Relaxed structures from a DFT study of the reaction Si-O + HF → Si-F + H-O of one molecule with one Si-O bond in amorphous CaMgSi2O6

They can include metastable forms, forms that only their symmetry keeps from distorting, and reference structures, such as a clean host or a free molecule. Many lattices were held, and may come from another functional. Learned potentials proposed many of the starting structures, and made any amorphous part.

A cell of the film after the reaction (11 Ca, 1 F, 1 H, 11 Mg, 66 O and 22 Si atoms), relaxed in r2SCAN+rVV10:
112
Lattice="10.9165 -0.1221 -0.0619 -0.1246 11.3665 -0.1936 -0.0607 -0.1931 11.0046" pbc="T T T"
Mg 10.625 2.592 -0.062
O 2.255 5.084 -0.053
O 2.278 9.471 0.034
O 7.983 8.487 0.191
Mg 2.449 7.523 0.274
O 9.254 1.268 0.442
O 8.883 5.879 0.368
Ca 9.523 10.293 0.421
Si 7.688 1.297 0.835
O 3.82 0.339 0.88
O 4.785 3.81 0.932
Si 8.325 7.181 1.087
Ca 5.694 8.492 1.097
Si 2.561 10.626 1.103
O 7.191 2.789 1.202
Ca 2.671 3.139 1.235
O 4.104 6.844 1.42
Ca 0.006 5.818 1.453
O 1.18 -0.006 1.561
O 0.093 3.563 1.827
O 7.315 0.249 2.008
Si 5.921 3.447 1.958
O 7.041 6.988 2.013
O 1.698 7.187 2.14
O 9.634 7.512 2.089
O 3.048 10.012 2.521
Si 3.108 6.521 2.675
Ca 5.129 -0.042 2.839
O 9.614 10.042 2.804
O 6.6 4.597 2.913
Si 1.086 0.781 2.975
O 5.269 2.371 3.057
O 10.521 1.29 3.211
O 2.222 1.873 3.184
Si 10.459 2.97 3.208
O 2.973 4.993 3.165
Si 9.755 8.552 3.343
O 5.692 9.095 3.27
O 8.867 3.267 3.414
Mg 1.866 8.883 3.698
F 1.083 10.91 3.845
Mg 7.042 6.934 3.905
O 3.454 7.658 3.9
Ca 8.47 0.391 4.07
Si 7.688 4.175 4.071
O 0.109 8.202 4.276
O 8.459 8.263 4.343
Mg 2.466 3.519 4.4
Si 4.719 8.587 4.434
O 0.387 3.606 4.51
Si 5.542 2.251 4.705
O 6.089 0.734 4.836
O 8.139 5.514 4.817
O 6.805 3.216 5.021
O 5.531 7.316 5.205
H 0.76 0.423 5.353
O 4.167 2.579 5.455
O 4.473 9.784 5.478
O 1.834 9.121 5.757
O 7.986 10.389 5.814
Si 8.535 8.875 5.883
O 0.905 6.525 6.044
O 0.927 0.929 6.15
Mg 6.068 10.8 6.077
O 9.102 1.97 6.172
Si 0.611 8.185 6.175
O 2.114 4.06 6.286
O 10.099 8.968 6.348
Mg 0.214 2.814 6.352
O 3.504 6.265 6.639
Ca 2.661 10.919 6.634
Si 5.052 6.72 6.672
Si 2.013 5.593 6.805
Mg 8.36 5.915 6.795
O 7.761 7.816 6.771
O 6.122 5.507 6.923
Mg 3.504 2.994 7.267
Si 8.305 2.707 7.378
Ca 10.08 0.067 7.549
O 6.671 2.974 7.537
O 8.911 4.189 7.642
O 5.242 7.875 7.795
O 0.791 8.082 7.949
O 6.177 0.095 8.071
Si 6.039 4.348 8.147
O 0.411 2.334 8.244
O 1.588 5.304 8.34
O 3.049 1.465 8.384
O 4.492 4.111 8.478
O 3.331 9.694 8.488
O 8.455 1.593 8.61
O 9.345 6.702 8.594
O 1.066 -0.111 8.809
O 8.338 10.459 8.934
Si 7.457 0.336 9.029
Si 1.513 1.452 9.022
Ca 7.452 8.392 8.99
Si 4.304 8.509 9.029
Si 10.64 7.524 9.083
Mg 1.459 9.562 9.259
O 6.787 5.034 9.397
Mg 8.811 4.99 9.566
O 3.608 7.247 9.731
Ca 4.556 0.138 9.774
Si 1.06 5.127 9.834
O 10.49 8.893 9.88
O 5.418 9.207 9.986
O 10.624 4.19 10.09
O 0.622 6.716 10.233
O 6.755 0.706 10.478
Ca 4.514 5.261 10.497
O 1.477 1.901 10.583

A cell of the film with the gas or its products, at a minimum along the reaction's path (11 Ca, 1 F, 1 H, 11 Mg, 66 O and 22 Si atoms), relaxed in r2SCAN+rVV10:
112
Lattice="11.6196 -0.3585 -0.2594 -0.3562 11.3331 -0.1725 -0.2551 -0.1723 10.9692" pbc="T T T"
O 8.671 7.387 -0.23
O 2.555 3.615 -0.116
Si 3.2 5.12 -0.053
Mg 4.06 7.846 -0.072
O 10.914 8.992 -0.027
Si 7.522 10.528 0.049
O 11.073 6.439 0.075
Ca 4.274 0.249 0.316
O 2.299 6.364 0.359
Si 10.139 7.708 0.534
O 2.719 9.282 0.536
O 6.099 11.101 0.492
Ca 10.788 -0.293 0.758
Si 1.638 2.59 0.785
O 4.461 5.069 0.969
O 8.81 4.757 1.349
O 8.363 9.945 1.288
O 2.455 1.354 1.352
Mg 0.805 6.28 1.628
O 7.981 2.22 1.693
O 0.978 3.671 1.824
O 9.805 7.599 2.117
O 4.149 7.971 2.081
Si 2.678 8.817 2.106
Mg 6.859 0.736 2.347
Si 8.009 3.739 2.313
O 6.405 4.09 2.35
Si 4.925 4.603 2.44
O 4.97 1.015 2.592
O 1.484 7.84 2.574
Mg 8.178 8.589 2.598
O 6.671 7.521 2.801
Mg 9.528 5.775 2.941
O 0.219 0.431 2.994
Mg 2.152 0.37 3.012
O 3.945 3.46 3.021
O 2.763 10.053 3.138
O -0.183 5.487 3.187
Si 5.178 7.384 3.229
Si 0.283 3.942 3.281
O 10.864 2.417 3.383
O 4.779 5.815 3.531
Si 4.459 2.061 3.702
O 6.649 10.895 3.734
O 8.584 4.125 3.778
Si 11.091 0.869 3.935
O 9.575 0.303 4.077
O 3.174 1.322 4.406
O 1.454 3.881 4.412
O 8.499 9.199 4.5
Ca 0.536 7.695 4.621
O 4.71 8.172 4.602
Ca 4.412 10.659 4.619
Si 8.008 10.812 4.593
O 9.781 6.772 4.707
O 5.577 2.367 4.828
Si 9.562 8.228 5.345
O 0.357 1.194 5.54
O 10.947 8.979 5.544
Ca 5.496 4.516 5.831
Si 1.476 4.762 5.793
O 1.862 6.305 5.756
Mg 2.108 2.007 5.867
Ca 9.024 4.614 5.905
O 7.196 6.03 6.012
O 8.064 0.047 6.224
Si 4.656 7.882 6.222
Mg 6.646 1.463 6.258
O -0.042 4.619 6.451
O 2.534 3.876 6.646
O 3.44 8.909 6.631
O 6.123 8.425 6.738
O 7.431 3.236 6.838
O 4.454 6.406 6.79
O 8.743 8.044 6.811
O 5.114 0.386 6.893
Si 7.267 7.274 6.969
Ca 0.024 11.069 7.226
O 2.602 0.955 7.485
H 9.361 8.76 7.698
Mg 2.766 6.203 7.83
O 5.246 3.73 7.987
O 9.924 5.039 8.017
Si 4.074 0.5 8.128
Si -0.171 4.983 8.09
Si 2.789 9.135 8.157
O 1.221 9.399 8.175
O 10.627 0.827 8.308
Si 6.744 3.134 8.334
F 9.828 9.516 8.255
Ca 8.554 -0.083 8.361
O 0.928 6.068 8.503
O 7.17 6.831 8.541
Ca 3.041 3.065 8.652
O 7.073 1.617 8.794
O 3.629 10.379 8.768
O 0.244 3.558 8.851
O 3.103 7.814 9.027
Si 10.905 2.051 9.294
Mg 5.556 5.318 9.323
O 4.263 1.432 9.441
O 3.582 5.181 9.454
O 7.104 4.062 9.642
O 7.074 9.257 9.773
O 9.65 2.732 10.005
Si 7.048 7.641 9.979
Ca 0.733 7.932 9.956
Ca 9.127 4.922 10.149
O 5.655 7.046 10.508
O 8.612 0.16 10.592
Mg 7.931 2.048 10.63
O 0.223 1.776 10.802

A cell of the film with the gas or its products, at a minimum along the reaction's path (11 Ca, 1 F, 1 H, 11 Mg, 66 O and 22 Si atoms), relaxed in r2SCAN+rVV10:
112
Lattice="11.6196 -0.3585 -0.2594 -0.3562 11.3331 -0.1725 -0.2551 -0.1723 10.9692" pbc="T T T"
O 10.424 9.035 -0.339
O 5.737 6.986 -0.165
Mg 3.828 7.696 -0.154
Si 3.182 4.923 -0.035
O 10.959 6.571 0.032
Ca 4.284 0.11 0.068
Si 7.368 10.548 0.13
Si 9.874 7.74 0.448
O 2.853 9.429 0.406
O 2.43 6.174 0.565
O 6.426 0.048 0.748
Ca 10.669 -0.327 0.818
Si 1.698 2.404 0.765
O 4.601 4.626 0.767
O 2.635 1.217 1.256
O 8.221 10.078 1.406
O 8.987 4.773 1.461
Mg 0.79 6.536 1.526
O 8.117 2.259 1.843
O 1.164 3.417 1.898
O 4.147 8.042 1.946
O 9.582 7.721 2.038
Si 2.748 8.984 1.954
Si 5.023 4.472 2.341
Si 8.161 3.801 2.441
O 6.566 4.211 2.397
O 1.485 8.087 2.392
Mg 7.138 0.657 2.508
Mg 8.043 8.766 2.842
O 0.311 0.556 2.941
O -0.065 5.476 2.937
Mg 2.257 0.454 3.032
O 4.147 3.287 2.963
Mg 9.726 5.91 2.983
Si 5.035 7.352 3.129
O 6.565 7.626 3.063
O 2.871 10.119 3.105
O 5.398 0.933 3.245
Si 0.371 3.96 3.202
O 4.636 5.777 3.23
O 10.873 2.509 3.345
O 6.961 10.508 3.729
Si 11.151 0.972 3.883
O 8.665 4.289 3.912
O 9.657 0.331 4.018
Si 4.596 2.099 3.994
O 1.438 3.957 4.45
O 3.195 1.411 4.457
O 4.268 8.016 4.465
Ca 4.711 10.533 4.524
Ca 1.473 8.212 4.633
O 10.111 6.885 4.727
Si 8.218 10.804 4.692
O 8.86 9.264 4.856
O 5.494 2.675 5.206
Si 10.198 8.364 5.323
O -0.099 9.58 5.318
O 0.359 1.327 5.521
Mg 2.092 2.15 5.829
Si 1.377 4.838 5.827
O 1.779 6.367 5.808
Ca 5.804 4.729 5.996
Ca 9.146 5.009 5.982
Si 4.297 7.812 6.087
O 8.113 0.252 6.17
O 7.396 6.537 6.152
Mg 6.656 1.583 6.443
O -0.132 4.638 6.499
O 3.03 8.778 6.502
O 5.652 8.59 6.576
O 2.408 3.967 6.744
O 4.366 6.343 6.663
O 5.155 0.287 6.755
O 7.596 3.573 6.991
O 10.188 8.319 7.019
Si 6.837 7.622 7.133
Ca 0.17 11.131 7.082
O 2.626 0.961 7.372
H 9.288 8.331 7.375
F 7.839 8.881 7.563
Mg 2.793 6.039 7.87
Si 4.086 0.411 7.957
O 5.354 3.825 8.148
Si 2.633 9.038 8.135
Si -0.165 4.872 8.158
O 10.028 5.188 8.198
O 1.091 9.391 8.238
Ca 8.505 -0.125 8.312
O 10.648 0.566 8.374
Si 6.858 3.229 8.409
O 7.102 1.633 8.564
Ca 3.172 3.006 8.587
O 0.976 5.902 8.594
O 6.614 6.966 8.596
O 3.568 10.289 8.571
O 0.127 3.384 8.815
O 3.113 7.728 8.911
Ca -0.201 7.819 9.215
O 4.366 1.318 9.268
Si 10.887 1.847 9.321
O 3.528 5.097 9.484
O 7.155 3.868 9.904
Mg 5.477 4.997 9.878
O 9.619 2.534 10.009
Si 6.74 7.537 10.135
O 6.662 9.157 10.095
Ca 9.206 4.769 10.293
O 8.49 0.057 10.52
O 8.204 7.05 10.645
Mg 7.873 1.97 10.721
O 2.229 3.286 10.741
O 0.215 1.616 10.843

A cell of the film after the reaction (11 Ca, 1 F, 1 H, 11 Mg, 66 O and 22 Si atoms), relaxed in r2SCAN+rVV10:
112
Lattice="11.6196 -0.3585 -0.2594 -0.3562 11.3331 -0.1725 -0.2551 -0.1723 10.9692" pbc="T T T"
O 10.408 9.034 -0.336
O 5.728 6.992 -0.166
Mg 3.82 7.703 -0.153
Si 3.162 4.935 -0.047
O 10.955 6.572 0.032
Ca 4.283 0.12 0.074
Si 7.369 10.547 0.132
Si 9.864 7.735 0.449
O 2.854 9.44 0.411
O 2.411 6.188 0.551
O 6.425 0.047 0.744
Ca 10.669 -0.327 0.823
Si 1.686 2.416 0.765
O 4.579 4.64 0.753
O 2.631 1.235 1.256
O 8.214 10.085 1.418
O 9.058 4.737 1.463
Mg 0.783 6.544 1.532
O 8.116 2.248 1.848
O 1.15 3.436 1.892
O 4.131 8.03 1.948
O 9.569 7.715 2.039
Si 2.744 8.991 1.958
O 6.595 4.255 2.291
Si 5.044 4.477 2.314
Si 8.173 3.797 2.425
O 1.474 8.102 2.391
Mg 7.149 0.638 2.51
O 0.317 0.572 2.938
O 4.199 3.272 2.936
Mg 8.041 8.77 2.852
Mg 2.265 0.463 3.031
O -0.048 5.497 2.969
Mg 9.73 5.909 2.99
Si 5.025 7.348 3.131
O 6.55 7.649 3.073
O 2.877 10.125 3.108
O 5.407 0.909 3.249
Si 0.374 3.971 3.209
O 4.657 5.765 3.229
O 10.876 2.522 3.359
O 6.972 10.508 3.745
Si 11.158 0.98 3.885
O 8.63 4.295 3.908
O 9.669 0.331 4.022
Si 4.619 2.091 3.984
O 3.207 1.427 4.448
O 1.452 3.955 4.448
O 4.245 7.998 4.465
Ca 4.722 10.522 4.534
Ca 1.469 8.199 4.633
O 10.104 6.881 4.734
Si 8.231 10.807 4.703
O 8.869 9.265 4.868
O 5.519 2.673 5.191
Si 10.199 8.356 5.337
O -0.094 9.567 5.335
O 0.371 1.326 5.52
Mg 2.105 2.148 5.827
Si 1.381 4.832 5.827
O 1.786 6.361 5.816
Ca 5.8 4.724 6.002
Ca 9.137 5.001 5.98
Si 4.287 7.806 6.088
O 8.131 0.26 6.18
O 7.389 6.529 6.154
Mg 6.672 1.589 6.443
O -0.132 4.635 6.491
O 3.024 8.775 6.505
O 5.647 8.587 6.56
O 2.409 3.96 6.746
O 4.366 6.341 6.672
O 5.168 0.294 6.759
O 7.589 3.56 6.997
O 10.184 8.305 7.031
Si 6.829 7.62 7.128
Ca 0.173 11.134 7.084
O 2.635 0.957 7.368
H 9.283 8.322 7.386
F 7.831 8.879 7.553
Mg 2.784 6.042 7.867
Si 4.094 0.412 7.957
Si 2.631 9.043 8.137
O 5.348 3.82 8.152
Si -0.171 4.866 8.151
O 10.021 5.176 8.189
O 1.091 9.402 8.248
Ca 8.502 -0.133 8.322
O 10.647 0.557 8.377
Si 6.851 3.225 8.418
O 7.1 1.63 8.582
Ca 3.164 3.002 8.591
O 0.967 5.898 8.591
O 6.605 6.97 8.594
O 3.577 10.287 8.568
O 0.121 3.377 8.806
O 3.102 7.73 8.913
Ca -0.194 7.819 9.219
O 4.364 1.319 9.271
Si 10.88 1.844 9.317
O 3.515 5.1 9.473
O 7.148 3.874 9.909
Mg 5.464 5 9.878
O 9.609 2.531 9.996
Si 6.735 7.536 10.133
O 6.673 9.156 10.094
Ca 9.205 4.765 10.286
O 8.496 0.054 10.527
O 8.195 7.037 10.648
Mg 7.867 1.965 10.72
O 2.208 3.297 10.734
O 0.203 1.62 10.848

A cell of the film with the gas or its products, at a minimum along the reaction's path (11 Ca, 1 F, 1 H, 11 Mg, 66 O and 22 Si atoms), relaxed in r2SCAN+rVV10:
112
Lattice="11.088 0.1315 -0.0859 0.1292 11.3182 0.2728 -0.0881 0.2735 10.9862" pbc="T T T"
Ca 3.63 3.937 0.134
Si 8.653 8.865 0.193
O 2.599 0.372 0.289
O 0.077 6.679 0.489
Ca 7.08 5.276 0.624
O 8.597 7.298 0.672
O 4.955 7.907 0.848
O 9.332 4.889 0.92
O 1.908 9.059 0.928
O 5.376 10.51 0.913
O 1.599 4.389 1.227
Mg 1.902 6.355 1.209
O 9.252 9.82 1.248
O 6.81 2.754 1.307
Si 9.868 6.393 1.302
F 10.924 0.682 1.525
Mg 4.034 0.88 1.518
O 5.017 5.041 1.701
Si 5.205 9.141 1.899
H 0.13 1.429 2.008
O 3.059 2.481 2.348
Si 1.807 3.495 2.561
Si 2.267 8.951 2.574
O 3.793 9.529 2.6
O 5.535 0.921 2.799
O 0.4 2.532 2.766
O 2.078 7.377 2.845
Si 6.533 2.175 2.854
O 10.125 6.365 2.878
O 6.345 8.944 2.969
Ca 9.186 4.111 3.085
Ca 10.191 10.358 3.094
Si 5.609 4.922 3.194
O 7.201 5.312 3.212
O 8.022 2.11 3.449
O 1.335 9.903 3.431
O 5.613 3.323 3.632
O 1.774 4.485 3.83
O 10.535 0.738 4.436
Si 0.23 2.019 4.387
O 4.858 5.783 4.371
Ca 4.028 1.663 4.453
Ca 0.644 6.62 4.464
Mg 6.844 9.506 4.72
O 10.306 3.26 4.864
O 10.619 8.74 4.933
Mg 8.562 1.082 5.009
O 1.69 1.89 5.033
O 8.575 10.449 4.951
O 3.53 10.849 5.096
O 3.898 8.122 5.192
Ca 7.449 6.059 5.496
Ca 1.314 10.622 5.538
O 6.489 1.336 5.612
Mg 2.273 3.963 5.595
Si 4.202 6.557 5.665
Si 9.314 9.186 5.746
O 8.011 8.218 5.886
Si 4.07 9.584 5.879
O 3.978 3.216 6.092
O 2.76 5.937 6.127
O 9.607 5.59 6.306
O 5.613 9.787 6.326
Si 6.851 2.597 6.588
O 6.691 4.181 6.562
Mg 10.102 3.668 6.682
O 5.37 6.631 6.803
O 8.425 2.258 6.948
O 1.102 3.71 7.166
O 3.043 9.584 7.194
O 9.987 9.725 7.192
Mg 6.113 11.382 7.449
Si 4.319 3.069 7.633
O 5.703 2.144 7.792
Si 9.387 5.78 7.924
Ca 6.529 8.22 8.037
O 7.591 10.292 8.04
O 3.091 2.059 8.225
O 7.899 6.363 8.21
Mg 6.125 5.253 8.32
Si 1.585 2.783 8.399
Ca 2.071 5.832 8.359
O 9.514 4.231 8.502
O 4.302 4.386 8.543
Si 9.107 10.251 8.455
O 0.611 1.496 8.551
O 10.696 6.43 8.635
O 9.415 0.409 8.662
Si 2.862 9.088 8.724
O 1.623 8.111 8.849
Mg 8.474 2.678 9.007
O 4.248 8.379 9.218
O 5.321 11.084 9.28
Mg 3.68 0.821 9.647
Si 10.607 1.061 9.561
O 2.626 10.44 9.613
O 1.715 3.773 9.651
Mg 11.035 7.991 9.651
O 9.419 9.158 9.69
O 6.905 3.611 9.833
O 5.744 6.476 9.953
O 9.944 2.287 10.31
O 7.02 1.006 10.457
Ca 10.804 4.425 10.486
Si 4.49 7.324 10.502
O 7.095 9.543 10.583
Si 6.259 10.934 10.578
O 0.303 10.963 10.626
O 3.114 6.48 10.676
O 4.705 2.178 10.811
Si 6.311 2.467 10.814
Si 1.825 10.689 11.053

A cell of the film with the gas or its products, at a minimum along the reaction's path (11 Ca, 1 F, 1 H, 11 Mg, 66 O and 22 Si atoms), relaxed in r2SCAN+rVV10:
112
Lattice="11.088 0.1315 -0.0859 0.1292 11.3182 0.2728 -0.0881 0.2735 10.9862" pbc="T T T"
Ca 3.645 3.965 0.165
O 11.148 6.579 0.195
O 2.722 0.332 0.294
O 8.583 7.149 0.526
Ca 7.069 5.286 0.674
O 5.079 7.907 0.845
O 2.017 9.024 0.823
O 5.48 10.528 0.949
O 9.31 4.782 1.016
Mg 1.888 6.364 1.127
O 9.742 9.36 1.135
Si 9.878 6.31 1.214
O 6.719 2.786 1.323
O 1.66 4.401 1.289
Mg 4.055 0.894 1.543
F 9.089 0.728 1.741
O 5.027 5.053 1.755
Si 5.294 9.143 1.897
H 8.631 1.404 2.399
O 3.028 2.474 2.419
Si 2.341 8.938 2.478
Si 1.771 3.496 2.634
O 3.866 9.504 2.577
O 0.33 2.628 2.814
O 10.237 6.408 2.768
O 2.139 7.37 2.76
O 5.513 0.935 2.866
Si 6.472 2.213 2.86
O 6.428 8.933 2.97
Ca 10.245 10.283 2.967
Si 5.626 4.942 3.241
O 8.025 2.1 3.334
Ca 9.28 4.252 3.294
O 7.221 5.317 3.266
O 1.389 9.919 3.276
O 5.625 3.342 3.7
O 1.74 4.53 3.881
O 10.647 0.577 4.266
Si 0.212 1.922 4.331
O 4.892 5.808 4.418
Ca 0.754 6.655 4.395
Ca 3.929 1.666 4.461
Mg 6.895 9.506 4.717
Mg 8.708 1.088 4.899
O 10.696 8.744 4.866
O 8.626 10.442 4.867
O 1.654 1.941 5.03
O 10.098 2.868 4.997
O 3.502 10.843 5.087
O 3.91 8.145 5.187
Ca 1.285 10.44 5.463
Mg 2.248 3.954 5.617
Ca 7.373 6.053 5.552
O 6.834 1.368 5.726
Si 4.195 6.587 5.684
Si 9.373 9.187 5.663
O 8.085 8.205 5.822
Si 4.094 9.608 5.879
O 3.953 3.206 6.085
O 2.752 5.96 6.112
O 9.496 5.35 6.175
O 5.642 9.837 6.301
O 6.642 4.171 6.623
Si 6.963 2.618 6.766
Mg 10.125 3.55 6.792
O 5.342 6.671 6.84
O 10.05 9.77 7.085
O 1.105 3.71 7.194
O 3.084 9.57 7.2
O 8.457 2.425 7.375
Mg 6.224 11.39 7.465
Si 4.318 3.071 7.62
O 5.671 2.105 7.79
Si 9.443 5.836 7.759
O 7.651 10.235 8.013
O 7.926 6.362 8.071
O 10.751 6.725 8.062
Ca 6.554 8.221 8.053
O 3.086 2.07 8.243
Mg 6.101 5.283 8.321
Ca 2.045 5.836 8.309
Si 1.592 2.803 8.442
Si 9.176 10.18 8.39
O 4.298 4.392 8.524
O 0.579 1.551 8.62
O 9.737 4.458 8.642
Si 2.89 9.116 8.739
O 1.7 8.094 8.9
O 9.671 11.571 8.982
Mg 8.534 3.06 9.208
O 4.289 8.466 9.271
O 5.41 11.061 9.313
Mg 11.054 7.89 9.505
O 2.552 10.508 9.543
Mg 3.742 0.814 9.623
Si 10.579 1.077 9.616
O 9.443 9.005 9.55
O 1.734 3.807 9.683
O 6.837 3.723 9.89
O 5.796 6.526 9.923
O 9.878 2.285 10.355
O 7.038 1.089 10.467
Si 4.54 7.359 10.501
Si 6.355 10.977 10.616
O 3.183 6.494 10.686
O 7.282 9.652 10.674
O 4.686 2.199 10.805
Si 6.279 2.51 10.815
Ca 10.915 4.242 10.764
O 0.341 11.172 10.91
Si 1.866 10.716 11.049
Si 8.708 8.998 11.087

A cell of the film after the reaction (11 Ca, 1 F, 1 H, 11 Mg, 66 O and 22 Si atoms), relaxed in r2SCAN+rVV10:
112
Lattice="11.088 0.1315 -0.0859 0.1292 11.3182 0.2728 -0.0881 0.2735 10.9862" pbc="T T T"
Si 8.637 8.905 0.175
O 2.67 0.339 0.324
O 11.14 6.831 0.288
Ca 7.091 5.347 0.587
O 8.585 7.356 0.687
O 9.303 4.931 0.826
O 5.024 7.922 0.834
O 1.983 9.019 0.887
O 5.408 10.527 0.92
Mg 1.941 6.562 1.038
O 1.869 4.642 1.154
Si 9.867 6.411 1.229
O 9.197 9.913 1.212
O 6.884 2.664 1.354
Mg 4.044 0.983 1.511
O 5.09 5.001 1.657
Si 5.237 9.159 1.894
H 0.202 1.982 2.035
O 0.289 2.944 1.954
O 2.986 2.512 2.317
Si 1.798 3.617 2.401
Si 2.296 8.94 2.56
O 3.819 9.504 2.608
O 5.506 0.882 2.829
O 10.147 6.377 2.795
O 2.098 7.369 2.809
Si 6.555 2.1 2.9
Ca 9.24 3.981 2.972
O 6.383 8.948 2.956
F 10.856 1.043 3.137
Ca 10.158 10.219 3.069
Si 5.652 4.867 3.159
O 7.247 5.242 3.185
O 1.297 9.882 3.359
O 8.025 1.977 3.533
O 5.626 3.278 3.629
O 1.599 4.445 3.767
O 4.896 5.763 4.321
Ca 3.952 1.607 4.423
Ca 0.671 6.519 4.368
Si 0.128 1.627 4.724
Mg 6.856 9.508 4.704
O 1.684 1.853 4.841
O 10.266 3.038 4.762
O 10.634 8.675 4.918
O 8.631 10.399 4.92
O 3.461 10.788 5.085
Mg 8.535 1.007 5.196
O 3.875 8.095 5.178
Ca 7.44 5.998 5.425
O 10.578 0.591 5.543
Mg 2.173 3.847 5.492
Si 4.193 6.516 5.61
Ca 1.25 10.213 5.636
O 6.499 1.298 5.681
Si 9.319 9.113 5.737
O 7.994 8.175 5.833
Si 4.07 9.558 5.864
O 2.744 5.879 6.03
O 3.901 3.174 6.06
O 9.551 5.431 6.194
O 5.612 9.779 6.307
O 6.631 4.165 6.536
Si 6.81 2.589 6.638
Mg 10.057 3.552 6.619
O 5.346 6.623 6.766
O 8.37 2.281 7.064
O 1.025 3.551 7.081
O 9.972 9.531 7.217
O 3.043 9.556 7.188
Mg 6.086 11.369 7.472
Si 4.272 3.095 7.601
O 5.642 2.166 7.811
Si 9.426 5.736 7.811
Ca 6.583 8.2 7.969
O 7.63 10.331 7.999
O 7.933 6.317 8.118
O 3.063 2.105 8.253
Mg 6.107 5.285 8.251
Ca 2.057 5.878 8.272
O 10.739 6.525 8.324
Si 1.551 2.815 8.414
Si 9.142 10.218 8.434
O 9.633 4.247 8.509
O 4.289 4.431 8.484
Si 2.857 9.134 8.737
O 0.657 1.537 8.813
O 1.64 8.132 8.862
O 9.708 11.633 8.919
Mg 8.469 2.815 9.054
O 4.291 8.526 9.22
O 5.287 11.111 9.284
Mg 10.986 7.953 9.509
O 1.711 3.92 9.564
O 2.506 10.501 9.576
Mg 3.668 0.871 9.654
Si 10.573 1.06 9.684
O 9.421 9.15 9.698
O 6.883 3.666 9.888
O 5.803 6.571 9.863
O 7.013 1.027 10.414
O 9.798 2.24 10.402
Si 4.558 7.419 10.439
O 7.094 9.571 10.529
O 3.189 6.58 10.563
Si 6.25 10.959 10.564
Ca 10.894 4.3 10.66
O 4.717 2.223 10.833
Si 6.328 2.48 10.846
Ca 3.631 4.343 10.995
O 0.282 11.107 10.975
Si 1.835 10.703 11.087
